{"compound": "two-atom system of uncharged Ge and Tl in free space", "system": "lowest electronic state obtained, classical binary collision, repulsive part of the potential only, energy in the centre-of-mass frame", "method": "scalar-relativistic PBE0", "remark": "not checked against measurements", "transport cross section at 100 eV [Å²]": 4.87, "transport cross section at 300 eV [Å²]": 3.19, "transport cross section at 1000 eV [Å²]": 1.81, "transport cross section at 3000 eV [Å²]": 0.998}
{"compound": "two-atom system of uncharged Ga and Sn in free space", "system": "lowest electronic state obtained, classical binary collision, repulsive part of the potential only, energy in the centre-of-mass frame", "method": "scalar-relativistic PBE0", "remark": "not checked against measurements", "transport cross section at 100 eV [Å²]": 4.47, "transport cross section at 300 eV [Å²]": 2.89, "transport cross section at 1000 eV [Å²]": 1.60, "transport cross section at 3000 eV [Å²]": 0.838}
{"compound": "an isolated pair of neutral Cl and Sc atoms", "system": "lowest electronic state found, classical scattering by the repulsive part of the potential, by centre-of-mass energy", "method": "scalar-relativistic Hartree-Fock", "remark": "not checked against measurements", "transport cross section at 100 eV [Å²]": 3.51, "transport cross section at 300 eV [Å²]": 2.00, "transport cross section at 1000 eV [Å²]": 0.915, "transport cross section at 3000 eV [Å²]": 0.400}
{"compound": "an isolated pair of neutral Cr and Tl atoms", "system": "lowest electronic state found, classical scattering by the repulsive part of the potential, by centre-of-mass energy", "method": "scalar-relativistic ωB97M-V", "remark": "not checked against measurements", "transport cross section at 100 eV [Å²]": 4.84, "transport cross section at 300 eV [Å²]": 2.95, "transport cross section at 1000 eV [Å²]": 1.63, "transport cross section at 3000 eV [Å²]": 0.886}
{"compound": "two-atom system of uncharged Be and Si in free space", "system": "lowest electronic state obtained, classical binary collision, repulsive part of the potential only, energy in the centre-of-mass frame", "method": "scalar-relativistic CCSD(T)", "remark": "not checked against measurements", "transport cross section at 100 eV [Å²]": 1.58, "transport cross section at 300 eV [Å²]": 0.758, "transport cross section at 1000 eV [Å²]": 0.286, "transport cross section at 3000 eV [Å²]": 0.0900}
{"compound": "two-atom system of uncharged N and Se in free space", "system": "lowest electronic state obtained, classical binary collision, repulsive part of the potential only, energy in the centre-of-mass frame", "method": "scalar-relativistic ωB97M-V", "remark": "not checked against measurements", "transport cross section at 100 eV [Å²]": 2.46, "transport cross section at 300 eV [Å²]": 1.42, "transport cross section at 1000 eV [Å²]": 0.649, "transport cross section at 3000 eV [Å²]": 0.284}
{"compound": "two-atom system of uncharged Te and Lu in free space", "system": "lowest electronic state obtained, classical binary collision, repulsive part of the potential only, energy in the centre-of-mass frame", "method": "scalar-relativistic ωB97M-V", "remark": "not checked against measurements", "transport cross section at 100 eV [Å²]": 5.71, "transport cross section at 300 eV [Å²]": 3.63, "transport cross section at 1000 eV [Å²]": 2.05, "transport cross section at 3000 eV [Å²]": 1.15}
{"compound": "two-atom system of uncharged Ge and Re in free space", "system": "lowest electronic state obtained, classical binary collision, repulsive part of the potential only, energy in the centre-of-mass frame", "method": "scalar-relativistic Hartree-Fock", "remark": "not checked against measurements", "transport cross section at 100 eV [Å²]": 4.73, "transport cross section at 300 eV [Å²]": 2.98, "transport cross section at 1000 eV [Å²]": 1.68, "transport cross section at 3000 eV [Å²]": 0.945}